Computed values

Within OFR2, ZnV7 (space group R-3m) is found to have a density of states within about 0.4 eV of the Fermi level of 1.198 states/eV per atom.